Simulation summary

At the PBE level, Pd2Ni2SeSTe2 (space group P3m1) (2 + 2 superlattice) shows a formation energy of -0.21 eV/atom.

At the PET-OMAD-S (machine-learned potential) level, C4 Si2 Ta1 W1 (space group P222_1, #17) (SL with (m, n) = (2, 2)) shows a shear modulus (Hill average) of 37.82 GPa and a Young's modulus (Hill average) of 107.2 GPa.

According to PBE+D3(BJ), Al2SbAs (space group P-4m2) (1 + 1 superlattice) has an electron effective mass of 0.14 m_e.

Experimentally, SrTiO3 (Pm-3m) has an electron mass of 1.3 m_e (density-of-states, degenerate n-type, Schottky barrier tunnelling). At the PBEsol level, cubic SrTiO3 (space group Pm-3m) shows an electron effective mass of 0.55 m_e.

According to LDA, a 2D sheet of Mo1 S1 Te1 (remark: doubtful) has an ionization potential of 4.71 eV.

At the PBE level, Hf2 Nb1 Ni1 Si4 (space group Pm, #6) shows a density of states within about 0.4 eV of the Fermi level of 0.440 states/eV per atom.

According to PET-OMAD-S (machine-learned potential), As2 Hg1 (space group I4_122, #98) has an elastic constant C44 of 27.80 GPa, a highest zone-centre vibration of the computed cell of 245.8 cm⁻¹ and a Poisson's ratio (Hill average) of 0.309.

According to PBE+D3(BJ), a 2D sheet of S2 Ta1 (parallel bilayer, S-on-S stacking) has a density of states within about 0.2 eV of the Fermi level of 0.747 states/eV per atom and a binding energy of the two layers of 0.366 J/m².

According to GLLB-SC, Cl8 Hf1 Zr1 (space group P-1, #2) (SL with (m, n) = (2, 2)) has a calculated band gap of 6.01 eV.

At the MACE-MPA-0 (machine-learned potential) level, As1 Nb1 P1 Ta1 (space group Pmm2, #25) (SL with (m, n) = (1, 1)) shows a bulk modulus of 203 GPa.

According to PET-MAD-S 1.6 (machine-learned potential), Ge1 Pd1 Pt1 Si1 (space group Pm, #6) (SL with (m, n) = (2, 2)) has a formation energy of -0.51 eV/atom.

According to r²SCAN, Hf1 N2 Ti1 (space group P-3m1, #164) has a density of states within about 0.4 eV of the Fermi level of 0.386 states/eV per atom.